Computed values

cyclo[C(CC)CCC(CH2)CHCH] adsorbed on Ru(10-15) by rev-vdW-DF2 => shortest bond from adsorbate C to surface Ru 2.01 Å, longest C-C bond length within the adsorbate 1.48 Å